Calculated properties

ScLuO3 (#160), [0001] axis strained uniaxially by +3% | GGA-PBEsol | ⟨ε_⊥⟩ -0.730 %
AlTa3C2 MAX phase, [0001] axis strained uniaxially by +1.5% | DFT-LDA | ⟨ε_⊥⟩ -0.339 %
ordered MoS0.25Se0.25Te1.5 (#156), [11-20] axis strained uniaxially by +2.25% | rev-vdW-DF2 | ⟨ε_⊥⟩ -0.494 %
CdPbTe2 (#166), [0001] axis strained uniaxially by -2.4% | r²SCAN | ⟨ε_⊥⟩ 0.836 %
NiMn3N (#221), [001] axis strained uniaxially by -1.5% | GGA-PBEsol (remark: doubtful) | ⟨ε_⊥⟩ 0.411 %
ordered Sr0.5Ca1.5HgSn (#115), [001] axis strained uniaxially by -1.5% | GGA-PBE | ⟨ε_⊥⟩ 0.264 %
ordered ZnS0.875Se0.125 (#156), [0001] axis strained uniaxially by +1% | DFT-LDA | ⟨ε_⊥⟩ -0.245 %
ordered KAgSe0.5Te0.5 (#99), [001] axis strained uniaxially by +0.8% | GGA-PBEsol | ⟨ε_⊥⟩ -0.249 %
V2Hf3S2Se8 (#156), [1-100] axis strained uniaxially by +2.4% | PBE+D3(BJ) | ⟨ε_⊥⟩ -0.517 %
W3MoS8 (P-6m2), +0.5% uniaxial strain along [1-100] | PBE+D3(BJ) | ⟨ε_⊥⟩ -0.084 %
ordered HgS0.5Te0.5 (#156), [0001] axis strained uniaxially by -1% | GGA-PBEsol | ⟨ε_⊥⟩ 0.331 %
γ-CuBr (F-43m), -1% uniaxial strain along [111] | GGA-PBEsol (remark: doubtful) | ⟨ε_⊥⟩ 0.372 %
ordered Hf0.25Zr0.75O2 (#121), [110] axis strained uniaxially by +1% | GGA-PBEsol | ⟨ε_⊥⟩ -0.330 %
Bi3Ni4Sb (#187), [1-100] axis strained uniaxially by -1.5% | GGA-PBEsol | ⟨ε_⊥⟩ 0.535 %
Nb4CN3 (P-3m1), +0.5% uniaxial strain along [0001] | GGA-PBEsol | ⟨ε_⊥⟩ -0.182 %
tetragonal TiSrO3, [001] axis strained uniaxially by +2% | GGA-PBEsol | ⟨ε_⊥⟩ -0.562 %
ordered ZnSe0.5S0.5 (#156), [11-20] axis strained uniaxially by -1% | GGA-PBEsol | ⟨ε_⊥⟩ 0.291 %
TiScC2 (#166), [0001] axis strained uniaxially by +2% | GGA-PBEsol | ⟨ε_⊥⟩ -0.562 %
Zn2CaP2 (#164), [0001] axis strained uniaxially by -3% | GGA-PBEsol | ⟨ε_⊥⟩ 0.581 %
ordered W0.25Mo0.75STe (#156), [11-20] axis strained uniaxially by -2.25% | rev-vdW-DF2 | ⟨ε_⊥⟩ 0.436 %
HfSSe (#156), [0001] axis strained uniaxially by -3% | PBE+D3(BJ) | ⟨ε_⊥⟩ 0.228 %
Co3RuSi4 (#146), [1-100] axis strained uniaxially by +0.5% | GGA-PBEsol | ⟨ε_⊥⟩ -0.144 %
Ni6GeSi (P4/mmm), -2% uniaxial strain along [001] | GGA-PBE | ⟨ε_⊥⟩ 0.726 %
W3Mo5N8 (P3m1), +2.4% uniaxial strain along [0001] | r²SCAN | ⟨ε_⊥⟩ -0.527 %